An O vacancy with added N (charge -1; 0.3 Å into the orthorhombic Hf0.5Zr0.5O2 from the interface; nearest its centre are N at 0.0 Å, Si at 1.6 Å and Hf at 2.0 Å) in a stack of orthorhombic Hf0.5Zr0.5O2(100) on amorphous SiO2 was studied in PBEsol on HSE06 geometries (remark: atoms' shifts narrowly missed their lab check; one small model of the interface; the alloy is an ordered stand-in), where its initial-state O 1s binding energy shift due to the defect, for a single atom 3.4 Å from the defect centre equals -0.27 eV, its initial-state O 1s binding energy shift due to the defect, for a single atom 3.5 Å from the defect centre equals -0.23 eV, its initial-state O 1s binding energy shift due to the defect, for a single atom 3.6 Å from the defect centre equals -0.38 eV and its initial-state Si 2p binding energy shift due to the defect, for a single atom 3.6 Å from the defect centre equals -0.28 eV.
The etch reaction ScF3(s) + CF3COOH(g) → ScF2(CF3COO)(g) + HF(g) of crystalline ScF3 (Pm-3m) was studied in r2SCAN+rVV10, where its overall reaction energy per atom removed equals 3.40 eV.
A Ga atom (neighbours O at 1.83, 1.89 and 1.91 Å; H at 1.55 Å; nearest metal Zn at 3.12 Å; 1.55 Å from the defect) at an O vacancy with one H 2.5 Å away (charge +1; as H on metal; the missing O was bonded to 3 Ga; the metals nearest to the vacant site are Ga at 1.8 Å, Ga at 2.2 Å, Ga at 2.3 Å, Zn at 2.8 Å and Ga at 3.1 Å) in amorphous In-Ga-Zn oxide (In:Ga:Zn = 1:4:1) was studied in r2SCAN ΔSCF (remark: not checked against measurements; a learned potential made the glass; without the cell's charged background, about 0.2 eV higher per unit of positive charge), where its ΔE_B(Ga 2p) with respect to the pristine-film Ga average equals -0.27 eV.
Within r2SCAN+rVV10, the etch step (*NH)2(*O)SiF + H2O(g) → (*NH)2SiF(OH) + *OH (H2O breaking the Si-O back bond) on amorphous Si2N2O with 1.7 NH2, 3.4 OH and 3.4 NH per nm² (at the Si that starts bonded to F at 1.59, O at 1.64, N at 1.69 and N at 1.71 Å, whose 1.64 Å bond breaks, 1.18 nm² cell) (remark: its edge-sharing tetrahedra may be unusually reactive; one patch of a glass that a learned potential made; one site of one small amorphous model; the surface is metastable, as it has a lower form) is found to have a change in surface-normal dipole per cell with products adsorbed vs. the pre-reaction surface (outward positive) of -0.30 e Å.
Within harmonic transition-state theory on RPBE//rev-vdW-DF2, the reaction TiCpCl3* → TiCpCl2* + Cl* on Al-terminated Al3Ti(110) precovered with 7.1 CH3 per nm² (surface cell area 1.4 nm²) (remark: the layer has a lower arrangement that the search missed; the saddle has no imaginary mode on a rigid slab; the program warned about an electronic state; the search may have missed a lower arrangement of the layer; the layer is metastable; may be too fast, as any rise to the separated fragments isn't counted) is found to have a log10 of the probability of reaction per impinging gas molecule at 300 °C, provided the layer does not block it of -20.1.
Pd on Si's site in 4H-SiC (P63mc) (4H polytype, charge 0, spin 1, on the hexagonal site of Si, about Cs symmetry, nucleus: C with 3 Si at 1.86 to 1.89 Å and 1 Pd at 2.03 Å, 2.03 Å from the atom with the most spin, mean of 2 alike) was studied in HSE06 hybrid DFT (remark: the ground state is unsure), where its isotropic HFCC for ¹³C equals 6.59 MHz, its ¹³C anisotropic hyperfine parameter b (A∥ = a + 2b) equals 5.38 MHz, its N↑ − N↓ in the atom's Voronoi cell equals 0.130 electrons, its l = 0 projected spin population in the atom's PAW sphere equals 0.004 electrons and its p-projected spin magnetization within the atom's PAW sphere equals 0.063 electrons.
Within ωB97X-D3(BJ), the gas-phase reaction Al(C2H5)2(NH2) + NH3 → Al(C2H5)(NH2)2 + C2H6 is found to have a molar activation entropy from infinitely separated reactants along the singlet reaction path at 1 bar and 298 K of -137.0 J/(mol K) and a zero-point energy correction to the activation enthalpy from separated reactants (singlet pathway) of -4.4 kJ mol⁻¹.
Within r2SCAN+rVV10, an isolated B adatom on the bare MgO(100) surface (remark: this method missed its lab check on barriers) is found to have an activation energy for adatom hopping along the easiest direction of 1.306 eV.
Within HSE06 on r2SCAN+rVV10 geometries, a 6-layer stack of BN in Ab Bc Ca Bc Ca Ab stacking (atomic planes listed from the bottom, A/B/C for anions and a/b/c for cations) (remark: not checked against measurements) is found to have a contribution of layer 5 from the bottom to the conduction band minimum of 34 % and a contribution of layer 6 from the bottom to the conduction band minimum of 28 %.
Within r2SCAN meta-GGA, diffusion of the Cl_{O}-V_{O} complex in zircon-type ZrSiO4 (path: the lowest for long-range travel, charge +1) (remark: not checked against measurements) is found to have a migration barrier of 4.09 eV, an activation volume for migration (positive when the barrier increases with pressure) of 0.1 Å^3, a slope of migration energy vs. tensile biaxial strain in the (001) plane of -41 meV/%, a lowest (signed) strain coefficient of the migration energy among orientations, under uniaxial tension along [100] of -137 meV/% and a maximum strain derivative of the migration barrier over orientations, uniaxial stress along [100] (tensile strain positive) of 98 meV/%.
Within RPBE//rev-vdW-DF2, the reaction NiCp(NO)* → Ni(cyclo[CCHCHCHCH])(NO)* + H* on Ni-terminated δ-Ni2Si(100) (axes b < a < c) precovered with 22.9 Ni per nm² (surface cell area 1.05 nm²) (remark: the program warned about an electronic state) is found to have a reaction barrier measured from the adsorbed reactant of 1.13 eV, an E_a,app (from the gas-phase reactant) of -0.70 eV and a transition-state destabilization relative to the clean surface, both energies referenced to the gas (positive = less stable) of -0.58 eV.
Re_{Al} in Al1 N2 Ti1 (I41/amd) (ordered alloy) was studied in r2SCAN meta-GGA, where its q_Bader(Re) equals 1.24 e, its magnetic moment on the Re atom equals 0 μ_B, its V_rel equals 2.8 Å^3 and its shortest rhenium-nitrogen distance equals 2.12 Å.
the reaction intermediate for cleavage of the Zr–O bond in Zr(OH)F2-OZr(OH)3 (ZrO2 cluster model) by HCl in aqueous solution (3 further explicit waters, etchant at 1 mol/L, its parts already together, a path on which the metal first binds the new group; at this point: with the bond whole and a new group other than water on the metal) was studied in ωB97M-V/SMD//B3LYP-D4, where its Zr-O WBO (bond to leaving group) equals 0.48, its IAO charge on the central Zr atom equals 1.75 e, its IAO charge on the leaving O equals -0.82 e and its Zr-Cl Wiberg bond order (new bond) equals 0.61.
gas-phase protolytic ligand exchange between YCl3 and (CH3)2NNH2 forming Y(CH3N(CH3)NH)Cl2 and HCl was studied in collision-limit rate theory on PW6B95-D3(BJ)//ωB97X-D3(BJ) (remark: the same calculation in ωB97M-V missed its lab check on rates; no saddle was found, and the real rate may be far lower; the pair may be trapped as a complex), where its decadic logarithm of an upper limit on the reaction rate constant in cm³ per molecule per second at 100 °C in the high-pressure limit equals -16.3, its decadic logarithm of an upper limit on the reaction rate constant in cm³ per molecule per second at 200 °C in the high-pressure limit equals -15.1, its decadic logarithm of an upper limit on the reaction rate constant in cm³ per molecule per second at 300 °C in the high-pressure limit equals -14.2 and its decadic logarithm of an upper limit on the reaction rate constant in cm³ per molecule per second at 400 °C in the high-pressure limit equals -13.7.
Within ωB97M-V//ωB97X-D3(BJ), a gas-phase ligand-exchange intermediate (reactants Ta(CH3)3Cl2 + Zn(C2H5)2, products Ta(C2H5)(CH3)2Cl2 + Zn(C2H5)(CH3)) (2S+1 = 1, bonds present: old and new, off-path structure) (remark: not checked against measurements) is found to have a H(298 K) − ΣH(free reactants, 298 K) of 9.0 kJ mol⁻¹.
the gas-phase dissociative ionization e⁻ + SiCl3(OiPr) → SiCl2(OiPr) + Cl⁺ + 2 e⁻ was studied in CCSD(T)//ωB97X-D3(BJ) (remark: not checked against measurements), where its minimum energy thermochemically required for the reaction at 0 K equals 17.74 eV.